Formula, System, Method, Remark, Result
the aqueous cleavage of the Si-O bond of Si(OH)3-OAs(OH)2 (a cluster model of arsenic-doped oxide) by water, "3 further explicit waters, in pure water, associative path", ωB97M-V/SMD//B3LYP-D4, "this method missed its lab check; in ωB97M-V/SMD it lies below a neighboring minimum, so is no barrier from that side", Gibbs free energy change from the isolated reactants to the second transition state (hydrogen transfer) at 25 °C 76.7 kJ mol⁻¹
breaking of the Ga-O bond by HCl(aq) in gallium silicate modeled as the cluster Ga(OH)₂(H₂O)-OSi(OH)₃, "explicit solvation by 3 extra waters, 1 molar etchant in preassociated form, bond from metal to entering group formed first", ωB97M-V/SMD//B3LYP-D4, "this method missed its lab check; in ωB97M-V/SMD it lies below a neighboring minimum, so is no barrier from that side; includes the metal's uptake of water; the metal may hold too few waters; forms with a further bridge, which can be much lower, were left out", Gibbs free energy change from the isolated reactants to the second transition state (hydrogen transfer) at 25 °C -26.2 kJ mol⁻¹
the aqueous cleavage of the Si-Ge bond of SiH2(GeH3)-GeH3 (a cluster model of SiGe) by OH⁻ with N(CH3)4⁺, "3 further explicit waters, etchant at 1 mol/L, its parts already together, associative path", ωB97M-V/SMD//B3LYP-D4, "this method missed its lab check; no saddle was found, so a constrained structure stands in for it", Gibbs free energy of TS2 (Si–Ge bond cleavage) relative to the separated reactants at 25 °C 20.6 kJ mol⁻¹
aqueous cleavage of the Ga-O bond of Ga(OH)2(H2O)-OGa(OH)2(H2O) (a cluster model of Ga2O3) by oxalic acid, "with 3 extra explicit water molecules and 1 M etchant, route where the new group first attaches to the metal", ωB97M-V/SMD//B3LYP-D4, "this method missed its lab check; no saddle was found, so a constrained structure stands in for it; includes the metal's uptake of water; the metal may hold too few waters; forms with a further bridge, which can be much lower, were left out", "ΔG_TS2 relative to the free reactants (Ga-O bond forming, T = 25 °C) -5.2 kJ mol⁻¹"
F⁻-induced Si–H bond scission in the SiGe model cluster Si(GeH₃)₂(OH)–H in water, "3 additional explicit water molecules, 1 M etchant, associative mechanism", PBE0-D3(BJ)/SMD//B3LYP-D4, "this method missed its lab check; no saddle was found, so a constrained structure stands in for it", Gibbs free energy of TS2 (Si–H bond cleavage) relative to the separated reactants at 25 °C 89.3 kJ mol⁻¹
aqueous cleavage of the Ti-N bond of Ti(OOH)(OH)2-NHTi(OH)3 (a cluster model of titanium nitride in peroxide) by H3PO4, "with 3 extra explicit water molecules and 1 M etchant, route where the new group first attaches to the metal", ωB97M-V/C-PCM//B3LYP-D4, "this method missed its lab check; in ωB97M-V/SMD it lies below a neighboring minimum, so is no barrier from that side; includes the metal's uptake of water; the metal may hold too few waters; forms with a further bridge, which can be much lower, were left out", Gibbs free energy change from the isolated reactants to the second transition state (hydrogen transfer) at 25 °C 30.1 kJ mol⁻¹
the aqueous cleavage of the Ge-Cl bond of Ge(OH)3-Cl by acid hydrolysis with H3O⁺, "3 further explicit waters, etchant at 1 mol/L, associative path", PBE0-D3(BJ)/SMD//B3LYP-D4, "this method missed its lab check; in ωB97M-V/SMD it lies below a neighboring minimum, so is no barrier from that side; probably too high, as the hydronium must stay beside the bond", "relative Gibbs energy of TS2 (2 H transfers, 25 °C, separated reactants = 0) 61.3 kJ mol⁻¹"
Si–O bond cleavage in the silicon oxynitride cluster model Si(NHSiH₃)₂(OH)-OSiH₃ by HF in aqueous solution, "3 additional explicit water molecules, 1 M etchant, associative mechanism", r2SCAN-D4/SMD//B3LYP-D4, "this method missed its lab check; in ωB97M-V/SMD it lies below a neighboring minimum, so is no barrier from that side", Gibbs free energy change from the isolated reactants to the second transition state (hydrogen transfer) at 25 °C 33.5 kJ mol⁻¹
"aqueous-phase Si–O bond cleavage by H2O, aided by H₃PO₄, in the SiO_xN_y model cluster Si(NH₂)(OH)₂-OSiH₃", "3 additional explicit water molecules, 1 M etchant, associative mechanism", PBE0-D3(BJ)/SMD//B3LYP-D4, "this method missed its lab check; in ωB97M-V/SMD it lies below a neighboring minimum, so is no barrier from that side", Gibbs free energy change from the isolated reactants to the second transition state (hydrogen transfer) at 25 °C -5.1 kJ mol⁻¹; free energy of the H-transfer transition state TS3 relative to the isolated reactants at 25 °C 9.9 kJ mol⁻¹
the aqueous cleavage of the Si-O bond of SiH2(OH)-OSiH3 (a cluster model of hydrogen silsesquioxane) by HF2⁻, "3 further explicit waters, etchant at 1 mol/L, associative path", DLPNO-CCSD(T)/CBS//B3LYP-D4 plus ωB97M-V/SMD solvation, "this method missed its lab check; no saddle was found, so a constrained structure stands in for it", free energy of the second transition state (Si–O bond breaking and hydrogen transfer) with respect to the isolated reactants at 25 °C 42.8 kJ mol⁻¹
hydrolytic cleavage of the gallium–phosphorus bond of the GaP model compound Ga(OH)₂(H₂O)-PH₂ by H2O in an aqueous medium, "+2 explicit H2O, pure H2O, hydrolysis", ωB97M-V/C-PCM//B3LYP-D4, "this method missed its lab check; in ωB97M-V/SMD it lies below a neighboring minimum, so is no barrier from that side; includes the metal's uptake of water; the metal may hold too few waters", Gibbs free energy of TS2 (Ga–P bond cleavage) relative to the separated reactants at 25 °C -3.3 kJ mol⁻¹
Si–N bond cleavage in Si(CH₃)₃-NHSiH₃ (a cluster model of SiCN) by HF₂⁻ in aqueous solution, "3 additional explicit water molecules, 1 M etchant, associative mechanism", PBE0-D3(BJ)/SMD//B3LYP-D4, "this method missed its lab check; in ωB97M-V/SMD it lies below a neighboring minimum, so is no barrier from that side", Gibbs free energy of TS2 (Si–N bond cleavage) relative to the separated reactants at 25 °C 56.4 kJ mol⁻¹
the aqueous cleavage of the Si-O bond of Si(OH)3-OZr(OH)3 (a cluster model of a silicate of Zr) by acid hydrolysis with H3O⁺, "3 further explicit waters, etchant at 1 mol/L, associative path", r2SCAN-D4/SMD//B3LYP-D4, "this method missed its lab check; in ωB97M-V/SMD it lies below a neighboring minimum, so is no barrier from that side; includes the metal's uptake of water; the metal may hold too few waters; forms with a further bridge, which can be much lower, were left out", Gibbs free energy change from the isolated reactants to the second transition state (hydrogen transfer) at 25 °C 4.4 kJ mol⁻¹
the aqueous oxidation of the In-P bond of In(OH)2(H2O)-PH2 (a cluster model of InP) by H2O2 with H3O⁺, "3 further explicit waters, etchant at 1 mol/L, its parts already together, multistep oxidation", ωB97M-V/C-PCM//B3LYP-D4, "this method missed its lab check; no saddle was found, so a constrained structure stands in for it; includes the metal's uptake of water; the metal may hold too few waters", "ΔG_TS2 relative to the free reactants (In-O bond forming, T = 25 °C) -332.1 kJ mol⁻¹"
aqueous cleavage of the Si-O bond of Si(OH)3-OH by HF2⁻ with NH4⁺, "3 additional explicit water molecules, 1 M preassociated etchant, associative pathway", PBE0-D3(BJ)/SMD//B3LYP-D4, "this method missed its lab check; in ωB97M-V/SMD it lies below a neighboring minimum, so is no barrier from that side", Gibbs free energy change from the isolated reactants to the second transition state (hydrogen transfer) at 25 °C 34.0 kJ mol⁻¹
wet-etch step in which HF and H₃O⁺ in water jointly break the Si-N bond of the SiCN cluster model Si(CH₃)₂(NH₂)-NHSiH₃, "3 additional explicit water molecules, 1 M preassociated etchant, associative pathway", ωB97M-V/C-PCM//B3LYP-D4, "this method missed its lab check; in ωB97M-V/SMD it lies below a neighboring minimum, so is no barrier from that side", Gibbs free energy change from the isolated reactants to the second transition state (hydrogen transfer) at 25 °C -50.1 kJ mol⁻¹
hydrolytic Si–N scission mediated by aqueous HF in a Si(NHSiH₃)₂(OH)-NHSiH₃ cluster representing silicon nitride, "3 additional explicit water molecules, 1 M etchant, associative mechanism", PBE0-D3(BJ)/SMD//B3LYP-D4, "this method missed its lab check; in ωB97M-V/SMD it lies below a neighboring minimum, so is no barrier from that side", free energy of the second transition state (Si–N bond breaking and hydrogen transfer) with respect to the isolated reactants at 25 °C 46.4 kJ mol⁻¹
H₃PO₄-assisted hydrolysis of the Si–F bond in Si(OSiH₃)₃–F (a cluster model of fluorinated SiO₂) in aqueous solution, "3 additional explicit water molecules, 1 M etchant, associative mechanism", ωB97M-V/C-PCM//B3LYP-D4, "this method missed its lab check; in ωB97M-V/SMD it lies below a neighboring minimum, so is no barrier from that side", Gibbs free energy change from the isolated reactants to the second transition state (hydrogen transfer) at 25 °C 56.7 kJ mol⁻¹
"Si–O scission (cluster: Si(CH₃)(OH)₂-OSiH₃, model for: low-k OSG, etchant: HCl, solvent: water)", "3 additional explicit water molecules, 1 M preassociated etchant, associative pathway", r2SCAN-D4/SMD//B3LYP-D4, "this method missed its lab check; in ωB97M-V/SMD it lies below a neighboring minimum, so is no barrier from that side", Gibbs free energy of TS2 (Si–O bond cleavage) relative to the separated reactants at 25 °C 91.9 kJ mol⁻¹
hydrolytic cleavage of the Si–O bond in aqueous SiF₃-OH, "+3 explicit H2O, pure H2O, associative", PBE0-D3(BJ)/SMD//B3LYP-D4, "this method missed its lab check; in ωB97M-V/SMD it lies below a neighboring minimum, so is no barrier from that side", Gibbs free energy change from the isolated reactants to the second transition state (hydrogen transfer) at 25 °C 1.6 kJ mol⁻¹
"aqueous cleavage of the Si-O bond of SiH-O at a corner of the cage Si4O6, whose other corners bear H (a cluster model of hydrogen silsesquioxane) by OH⁻", "3 additional explicit water molecules, 1 M etchant, associative mechanism", ωB97M-V/SMD//B3LYP-D4, "this method missed its lab check; in ωB97M-V/SMD it lies below a neighboring minimum, so is no barrier from that side", "relative Gibbs energy of TS2 (2 H transfers, 25 °C, separated reactants = 0) 26.0 kJ mol⁻¹"
"the aqueous cleavage of the Si-Si bond of SiF-Si at a corner of a ten-atom cage cut from silicon and capped with H, as on a (111) face (a cluster model of silicon) by HF", "3 further explicit waters, etchant at 1 mol/L, associative path", ωB97M-V/C-PCM//B3LYP-D4, "this method missed its lab check; no saddle was found, so a constrained structure stands in for it", "ΔG_TS2 (Si-Si breaking, T = 25 °C, relative to the free reactants) 106.5 kJ mol⁻¹"
the aqueous cleavage of the Si-F bond of SiH3-F by water, "3 further explicit waters, in pure water, associative path", r2SCAN-D4/SMD//B3LYP-D4, "this method missed its lab check; in ωB97M-V/SMD it lies below a neighboring minimum, so is no barrier from that side", "relative Gibbs energy of TS2 (2 H transfers, 25 °C, separated reactants = 0) 47.2 kJ mol⁻¹; Gibbs free energy of the third transition state (Si–F cleavage with 2 H transfers) relative to the separated reactants at 25 °C 50.4 kJ mol⁻¹"
"aqueous cleavage of the Si-O bond of Si-OH at a corner of the cage Si4O6, whose other corners bear H (a cluster model of SiO2) by HF with H3O⁺", "3 additional explicit water molecules, 1 M preassociated etchant, associative pathway", ωB97M-V/SMD//B3LYP-D4, "this method missed its lab check; in ωB97M-V/SMD it lies below a neighboring minimum, so is no barrier from that side", Gibbs free energy change from the isolated reactants to the second transition state (hydrogen transfer) at 25 °C 34.6 kJ mol⁻¹
the aqueous cleavage of the Si-O bond of SiH(SiH3)2-OH (a cluster model of silicon) by HF with H3O⁺, "3 further explicit waters, etchant at 1 mol/L, its parts already together, associative path", ωB97M-V/SMD//B3LYP-D4, "this method missed its lab check; no saddle was found, so a constrained structure stands in for it", Gibbs free energy of TS2 (Si–O bond cleavage) relative to the separated reactants at 25 °C 27.3 kJ mol⁻¹
the aqueous cleavage of the Si-N bond of Si(NHSiH3)3-NH2 (a cluster model of silicon nitride) by F⁻, "3 further explicit waters, etchant at 1 mol/L, associative path", ωB97M-V/C-PCM//B3LYP-D4, "this method missed its lab check; in ωB97M-V/SMD it lies below a neighboring minimum, so is no barrier from that side", Gibbs free energy change from the isolated reactants to the second transition state (hydrogen transfer) at 25 °C 36.8 kJ mol⁻¹
the aqueous cleavage of the Si-H bond of SiH(SiH3)2-H (a cluster model of silicon) by water (helped by HF), "3 further explicit waters, etchant at 1 mol/L, associative path", PBE0-D3(BJ)/SMD//B3LYP-D4, "this method missed its lab check; in ωB97M-V/SMD it lies below a neighboring minimum, so is no barrier from that side", Gibbs free energy of TS2 (Si–H bond cleavage with H transfer) relative to the separated reactants at 25 °C 112.7 kJ mol⁻¹
neutral aqueous hydrolysis of SiF₃-H at the Si–H bond, "+3 explicit H2O, pure H2O, associative", ωB97M-V/C-PCM//B3LYP-D4, "this method missed its lab check; in ωB97M-V/SMD it lies below a neighboring minimum, so is no barrier from that side", Gibbs free energy change from the isolated reactants to the second transition state (hydrogen transfer) at 25 °C 14.0 kJ mol⁻¹
Si–N bond cleavage by aqueous OH⁻ in the silicon nitride cluster model Si(NH₂)₂F-NHSiH₃, "1 further explicit water, etchant at 1 mol/L, associative path", r2SCAN-D4/SMD//B3LYP-D4, "this method missed its lab check; in ωB97M-V/SMD it lies below a neighboring minimum, so is no barrier from that side; with so few waters the separated reactants lie too high, so the etchant seems too reactive", "Gibbs free energy change from the isolated reactants to the second transition state (hydrogen transfer) at 25 °C 6.1 kJ mol⁻¹; TS3 free energy vs. free reactants (H transfer with Si-N bond rupture, 25 °C) 10.0 kJ mol⁻¹"
Si–N bond cleavage in SiF₃-N(SiH₃)₂ (silicon nitride cluster model) via acid hydrolysis with aqueous H₃O⁺, "3 additional explicit water molecules, 1 M etchant, associative mechanism", r2SCAN-D4/SMD//B3LYP-D4, "this method missed its lab check; in ωB97M-V/SMD it lies below a neighboring minimum, so is no barrier from that side", "relative Gibbs energy of TS2 (2 H transfers, 25 °C, separated reactants = 0) 49.5 kJ mol⁻¹"
hydrolytic cleavage of the Ge–O bond in a Ge(OH)₃-OSiH₃ cluster representing the oxide of SiGe in water, "+3 explicit H2O, pure H2O, associative", PBE0-D3(BJ)/SMD//B3LYP-D4, "this method missed its lab check; in ωB97M-V/SMD it lies below a neighboring minimum, so is no barrier from that side", "relative Gibbs energy of TS2 (2 H transfers, 25 °C, separated reactants = 0) 42.0 kJ mol⁻¹; free energy of the H-transfer transition state TS3 relative to the isolated reactants at 25 °C 43.5 kJ mol⁻¹; ΔG(isolated reactants → Ge–O cleavage TS4) at 25 °C 44.4 kJ mol⁻¹"
"Si-N bond breaking by H2O, with assistance from H₃PO₄, in the water-solvated Si(OH)₃-NHCH₃ cluster model of SiCN", "3 additional explicit water molecules, 1 M etchant, associative mechanism", ωB97M-V/C-PCM//B3LYP-D4, "this method missed its lab check; in ωB97M-V/SMD it lies below a neighboring minimum, so is no barrier from that side", Gibbs free energy change from the isolated reactants to the second transition state (hydrogen transfer) at 25 °C -13.6 kJ mol⁻¹